DFT results

a-SiO2 with F at an areal density of 4.1 × 10¹⁴ cm⁻², etch step (*O)3SiF + HF(g) + H2O(g) → (*O)2SiF2 + *OH + H2O(g) (HF breaking the Si-O back bond, with H2O as the proton's relay), attack on the 1.64 Å bond of the Si with pre-reaction bonds to F (1.56 Å) and O (1.61, 1.62, 1.64 Å), in a cell of 1.45 nm² by r2SCAN+rVV10 (remark: one patch of a glass that a learned potential made; one site of one small amorphous model; the surface is metastable, as it has a lower form; charges from the smooth valence density) -> Bader charge Q_B (reacting Si, TS) 3.28 e, Bader charge Q_B (reacting F, TS) -0.83 e